First-principles data

aqueous half-reaction [MnO3(OH)] + e⁻ ⇌ [MnO3(OH)]⁻ by PBE0-D3(BJ)/SMD//B3LYP-D4 with no outer waters and a literature proton hydration energy (remark: the same calculation in ωB97M-V/SMD missed its lab check; the method's mean absolute error on like measurements is 0.38 V) → standard reduction potential vs SHE 1.89 V
beta-Si3N4 [P63/m], P on Si's site, charge -2, spin 1/2, about C1 symmetry, nucleus: Si with 4 N at 1.72 to 1.75 Å, 2.59 Å from the atom with the most spin by DD-PBE0 on HSE06 geometries (remark: this charge is never the stable one; the isotropic part lacks core polarization) → isotropic ²⁹Si hyperfine coupling a -13.1 MHz, axial ²⁹Si hyperfine coupling b (A∥ = a + 2b) -2.09 MHz